At the rev-vdW-DF2 level, rhombohedral Pb3Cd2S5 (space group No. 160) shows a mean atomic volume of 26.7 A^3/atom.